Simulation summary

Si(110) surface with all other surface sites capped by H, reaction GeH3* + H* → GeH2* + H2(g) (elimination from an adsorbed fragment; the group's H leaves with the other site's H) at two bonded surface atoms (Si-GeH3 and Si-H), 1.25 nm² supercell by RPBE//r²SCAN+rVV10 (remark: not checked against measurements; may be too high, as the path was followed without spin; the path's product lies well above the lowest) → reverse barrier height with respect to the products in their adsorbed state 0.16 eV